First-principles data

Task: estimate the PBEsol result for Mg4CdHgBe2Se8 (space group Pm).
Answer: electron effective mass 0.14 electron masses